{"compound": "In6NP4As", "space_group": "P3m1", "system": "neutral P vacancy (site 1 of 4), 36-atom cell", "method": "r²SCAN0", "remark": "doubtful", "net spin magnetic moment per cell [μB]": 0.500, "highest spin magnetic moment among all atomic sites [μB]": 0.067}
{"compound": "Ir5Rh4", "space_group": "Immm", "system": "(010) surface, 8.1 Å film", "method": "HSE06 hybrid DFT", "DOS near EF (about ±0.2 eV) [states/eV per atom]": 0.980}
{"compound": "CsC2N5", "space_group": "C2/c", "system": "Ge dopant on a C site (2-fold site), 1 of 8 replaced", "method": "r²SCAN+rVV10", "remark": "doubtful: it includes the strain energy of another functional's geometry", "substitution energy [eV]": 3.4}
{"compound": "RuBiAs", "space_group": "P21/c", "system": "(001) surface, 9.0 Å film", "method": "DFT (PBEsol)", "surface energy per unit area [J m-2]": 1.1}
{"compound": "γ′-TaCo3", "system": "Ag dopant on a Co site, 1 of 24 replaced", "method": "DFT (PBEsol)", "DOS near EF (about ±0.4 eV) [states/eV per atom]": 1.047}
{"compound": "Ru3Ni", "space_group": "P-6m2", "system": "(11-20) surface, 4.0 Å film", "method": "HSE06 hybrid DFT", "WF [eV]": 4.4}
{"compound": "ScHfAg", "space_group": "Pnma", "method": "HISS", "DOS near EF (about ±0.4 eV) [states/eV per atom]": 0.853}
{"compound": "LiTiSi2O6 clinopyroxene(001)", "space_group": "C2/c", "system": "d_slab = 5.0 Å", "method": "HSE12", "conduction band minimum below the vacuum level [eV]": 4.0}
{"compound": "orthorhombic SrCuO2", "system": "Al dopant on a Cu site, 1 of 8 replaced", "method": "r2SCAN meta-GGA", "substitution energy [eV]": -3.9}
{"compound": "Ca2AlGa3B4O14", "space_group": "R3", "method": "MACE-MPA-0 (machine-learned potential)", "V/N [Å^3/atom]": 14}
{"compound": "Sr3GeO5", "space_group": "P-43m", "system": "neutral Ge vacancy, 36-atom host supercell", "method": "DFT (PBEsol)", "net spin magnetic moment per cell [μB]": 4, "highest spin magnetic moment among all atomic sites [μB]": 0.594}
{"compound": "AuCuIn(001)", "space_group": "I4/mmm", "system": "d_slab = 13.6 Å", "method": "r²SCAN+SOC", "WF [eV]": 4.3}
{"compound": "CuNi2GeO6", "space_group": "R3", "system": "neutral O vacancy (site 2 of 2), 40-atom cell", "method": "r2SCAN meta-GGA", "remark": "doubtful", "mean radial shift ⟨Δr⟩ of the defect's first neighbours (negative if inward) [Å]": 0.074, "maximum host-atom displacement [Å]": 0.225}
{"compound": "Nb3Al2C", "space_group": "P4_132", "system": "Cr dopant on a Nb site, 4.17% Cr substitution", "method": "HSE06 hybrid DFT", "remark": "doubtful: the moment doesn't fit the electron count, so bands are partly filled on this k-mesh", "calculated HOMO-LUMO energy gap ΔEHL [eV]": 0.000, "net spin magnetic moment per cell [μB]": 2.249, "highest spin magnetic moment among all atomic sites [μB]": 2.774}
{"compound": "rutile-type IrO2", "system": "P dopant on an Ir site, 1 of 8 replaced", "method": "r2SCAN meta-GGA", "DOS near EF (about ±0.4 eV) [states/eV per atom]": 0.379}
{"compound": "EuHg(110)", "space_group": "Pm-3m", "system": "d_slab = 8.1 Å", "method": "DFT (PBEsol)", "remark": "doubtful", "DOS near EF (about ±0.2 eV) [states/eV per atom]": 1.510}